Calculated properties

| Compound | Space group | System | Theory | Remark | Result |
|---|---|---|---|---|---|
| AlCuIrTi | F-43m, No. 216 | neutral copper-site vacancy (V(Cu)), 32-atom host supercell | DFT-HSE06 | - | electronic density of states near the Fermi level (within about 0.4 eV) 0.570 states/eV per atom |
| MgTiIrPt | I-4m2 | Pd substituting for Pt, 1 in 8 | DFT-PBEsol | - | energy of substitution 0.55 eV |
| VNbO4 | P-6m2 | neutral Nb vacancy, 24-atom cell | rVV10 | - | average outward displacement of the defect's nearest neighbors 0.124 Å; maximum host-atom displacement 0.175 Å |
| AgCsBr3 | I4/mmm, No. 139 | - | PET-OMat-S (machine-learned potential) | - | E_form -1.06 eV/atom |
| (10-10)-oriented Al6Zn2Rh surface | P-62m, No. 189 | film thickness 18.4 Å | mBEEF | - | calculated bandgap 0.00 eV |
| (101)-oriented SnAg4 surface | I4/m, No. 87 | film thickness 3.5 Å | DFT-r2SCAN | - | mean NN distance 2.766 Å; extent of the slab's atomic coordinates along the surface normal 2.623 Å; minimum nearest-neighbour distance 2.737 Å |
| ordered Cd0.5Hg0.125Zn0.375Se | P3m1, No. 156 | neutral zinc antisite on the cadmium site (Zn(Cd)) (site 1 of 4), 48-atom host supercell | DFT-r2SCAN | - | average outward displacement of the defect's nearest neighbors -0.162 Å; maximum host-atom displacement 0.170 Å |
| (100)-oriented ordered Ga0.8Al0.2P0.2Sb0.8 surface | Imm2, No. 44 | film thickness 6.4 Å | DFT-HSE06 | - | E_vac − E_VBM 4.94 eV |
| NaBC | P6_3/mmc, No. 194 | substitutional strontium on the sodium site (Sr(Na)), doped with 12.5% strontium | mTASK | - | maximum atom-resolved spin moment 0.134 μ_B |
| SrB4O7 | Pmn2_1, No. 31 | substitutional hydrogen on the oxygen site (H(O)) (site 3 of 4), 1 out of 28 | DFT-PBEsol | doubtful: the cell isn't fully relaxed | net magnetic moment of the simulation cell (spin only) 1 μ_B; maximum atom-resolved spin moment 0.173 μ_B |
| CoLaSr | Cmcm, No. 63 | - | r2SCAN+SOC | - | electronic density of states near the Fermi level (within about 0.2 eV) 1.063 states/eV per atom |
| Ag3Pd4 | Immm, No. 71 | - | DFT-HSE06 | - | electronic density of states near the Fermi level (within about 0.4 eV) 0.434 states/eV per atom |
| Ni7Pt5 | C2/m, No. 12 | substitutional palladium on the nickel site (Pd(Ni)) (site 2 of 3), 1 out of 21 | DFT-r2SCAN | - | energy of substitution 0.13 eV |
| (110)-oriented RhRuNbSc surface | F-43m, No. 216 | film thickness 8.9 Å | r2SCAN+D3(BJ)-ATM | - | electronic density of states near the Fermi level (within about 0.2 eV) 0.584 states/eV per atom |
| (001)-oriented In2Ba2O5 surface | C2/m, No. 12 | film thickness 5.9 Å | DFT-PBEsol | - | electron affinity 3.88 eV |
| (100)-oriented ordered AlP0.8Sb0.2 surface | I-4, No. 82 | film thickness 13.3 Å | DFT-HSE06 | - | surface energy 1.43 J/m2 |
| AlB2-type ScB2 | P6/mmm | Pb substituting for Sc, 12.5% Pb | DFT (LDA) | - | electronic density of states near the Fermi level (within about 0.4 eV) 0.310 states/eV per atom |
| (11-20)-oriented InAsF6 surface | R-3, No. 148 | film thickness 7.6 Å | DFT-PBEsol | - | electron affinity 4.16 eV |
| BaAgF6 | C2/m | (010) surface, 11.5 Å film | DFT-HSE06 | - | calculated bandgap 0.00 eV |
| Ag4Pt3 | R3, No. 146 | neutral nitrogen interstitial defect (N(i)), supercell of 28 atoms, under silver-rich conditions | PET-OMat-S (machine-learned potential) | - | formation enthalpy 2.15 eV |
| (101)-oriented Sn2AlNb5 surface | I4/mcm, No. 140 | film thickness 4.6 Å | HISS | - | calculated bandgap 0.00 eV |
| Pd2AuBi | - | (110) film, about 9 Å thick | MS-PBEl | - | workfunction 4.51 eV |
| ordered Ga0.5Al0.5Se0.5S0.5 | P3m1, No. 156 | - | DFT (LDA) | - | electron effective mass m* 0.47 m_e |
| A15 Nb3Si | Pm-3n | Sb substituting for Nb, 1 in 24 | DFT-r2SCAN | - | electronic density of states near the Fermi level (within about 0.4 eV) 0.776 states/eV per atom |